First-principles data

compound & symmetry & functional & remark & energy of mixing ΔE_mix (reference states: K2S3 and K2Se3, both in space group Cmc21) [meV/atom] \\
\hline
ordered K2Se1.5S1.5 & P1 & PBE+D4 & doubtful: it includes the strain energy of another functional's geometry & 29.12 \\